First-principles data

- CoPt4Cu5 [No. 2]: EAM (force field) lowest optical phonon at the zone centre (negative if imaginary) 68.41 cm⁻¹
- Y2Zn2In [No. 127], Sc at the Y position (Sc(Y)), 1 in 12: hybrid DFT (HSE06) substitution energy 0.29 eV
- AuAg4In [No. 65]: DFT (r2SCAN) volume 18.0 Å³/atom
- Ti4Zn [No. 139], neutral Ti-on-Zn antisite defect (Ti(Zn)), 25-atom cell, Ti-rich: DFT (r2SCAN) formation energy 0.78 eV
- U2N2Te [I4/mmm], (101) surface, 3.7 Å film: hybrid DFT (HSE06) (remark: doubtful) calculated band gap 1.23 eV
- Ti6VMoC4 [R3m], neutral O interstitial, 24-atom cell, from the pure elements: DFT (PBEsol) formation energy -6.06 eV
- La2Pd6P, (0001) slab, about 11 Å thick (on the ordered crystal's own axes), with Cu for the outermost Pd: DFT (r2SCAN) density of states within about 0.2 eV of the Fermi level 0.480 states/eV per atom
- Nb8ReN9 [Cm], middle pair: HSEsol (remark: doubtful: it includes the strain energy of another functional's geometry) interaction energy of the pair (negative for attraction) 0.736 eV
- MgPt5Pd2 [No. 12], In at the Pd position (In(Pd)), 1 in 8: HSE12s density of states within about 0.4 eV of the Fermi level 0.600 states/eV per atom
- Ag2ZnF5 [No. 63], (001)-oriented surface, 10.6 Å film: HISS (remark: doubtful: it includes the strain energy of another functional's geometry) surface energy 0.07 J/m2
- CdGeO3 perovskite [Pnma], (100) surface, 10.6 Å film: DFT (LDA) ionization potential 6.24 eV
- Cu3Nb2O8 [No. 2], (010)-oriented surface, 14.4 Å film: hybrid DFT (HSE06) (remark: not the ground state) electron affinity 2.27 eV